With DFT-r2SCAN, we obtain for a Zn atom (with a share of the trapped electrons; neighbours O at 2.02, 2.05, 2.11 and 2.43 Å; nearest metal In at 2.69 Å; 2.67 Å from the defect) at interstitial H (charge -1; as a hydroxyl; nearest metals Ga at 2.3 Å, Ga at 2.4 Å, Ga at 2.7 Å, Zn at 2.7 Å and Zn at 2.7 Å) in amorphous InGaZnO4 (remark: a learned potential made the glass; the structure isn't a minimum in HSE06; it may ionize in a larger cell; metals trap two of the electrons, and in HSE06 such forms are almost never as stable as charge +1; includes a lasting rearrangement of the glass) a number of s electrons gained within the atom's sphere on introducing the defect of 0.07.